First-principles data

r²SCAN gives rhombohedral Gd6MoO12 (R-3, No. 148) a Pugh's ductility index (B/G) of 2.23, a longitudinal speed of sound of 5.58 km/s, a sound velocity vT (shear mode) of 2.95 km/s, a vm of 3.30 km/s, a T_Debye of 407 K and a theoretical minimum κL of 1.1 W/m·K.

HSE06 predicts that Na2PmHoSe4 (P2/m) (remark: 4f levels left out) has a theoretical smallest direct gap of 2.54 eV.